First-principles data

Within PBEsol on HSE06 geometries, magnesium on the indium site in bixbyite In$_2$O$_3$ in Ia$\bar{3}$, no. 206 (net charge 0, electron spin 1/2, host In site with 6 bonds to O averaging 2.19 Å, symmetry close to C2) (remark: a lower, rearranged state exists) is found to have a net spin on all the In atoms of -0.01 electrons, a net spin on all the Mg atoms of -0.01 electrons and a net spin on all the O atoms of 1.01 electrons.